Simulation summary

When near-interface V_N, Si₃N₄ on the polar faces of Al₀.₂₅Ga₀.₇₅N (1.5 Å into amorphous Si₃N₄ from interface 1 (metal-polar Al₀.₂₅Ga₀.₇₅N(0001)/Si₃N₄), site bonded to 1 Ga and 2 Si) is calculated with hybrid DFT (HSE06) (remark: one site in one model; a metastable level; the defect moves or rebonds away from this site; not converged with the cell's size; this method missed its lab check; includes rebonding), the position of the vertical 0 → -1 level above the top of the valence band of Al₀.₂₅Ga₀.₇₅N is 3.88 eV, the E_relax after vertical transition (0 → -1) is 1.68 eV, the position of the vertical -1 → 0 level above the top of the valence band of Al₀.₂₅Ga₀.₇₅N is 0.96 eV, the E_relax after vertical transition (-1 → 0) is 1.24 eV and the ΔQ = (Σ mi ΔR_i²)^½ between charge states 0 and -1 is 5.2 amu^½ Å.